crystal & symmetry & case & theory & remark & calculated bandgap energy [eV] & experiment \\
\hline
rhombohedral TlNO3 & R3m & at the lattice parameters of KNO3 & TASK & - & 3.82 & - \\
KB3S5 & P1 & -1.2% uniaxial strain along [010] & GW (G0W0@HSE06) & - & 4.65 & - \\
hexagonal Zr3RhPd2Al3 & P-62m & - & DFT-HSE06 & - & 0.00 & - \\
tetragonal TiAgCu & I4mm & - & DFT-HSE06 & - & 0.00 & - \\
monoclinic KLa2NbO6 & C2/m & +1% (001) biaxial strain & DFT-r2SCAN & - & 4.22 & - \\
monoclinic Ca3Zn2P4 & C2/m & - & B3LYP & - & 0.27 & - \\
Sc2InN & P63/mmc & on the lattice of Y2InN & HSE03 & - & 0.00 & - \\
trigonal Pb3Sn3S2Se4 & P-3m1 & - & r2SCAN+rVV10 & doubtful: the gap is so narrow that the bands may be crossed or inverted & 0.02 & - \\
hexagonal MoO3 & P6_322 & - & DFT (LDA) & - & 0.58 & MoO3 (α): band gap = 3.0 eV (approximate, reported values vary from 2.7 to 3.2 eV) \\
monoclinic RbTlIn2Cl4 & P2/m & - & r2SCAN+rVV10 & - & 2.25 & - \\
AgNCO & P21/m & - & TASK & - & 4.17 & - \\
pirquitasite (Ag2ZnSnS4) & I-4 & - & LC-ωPBE & - & 6.76 & - \\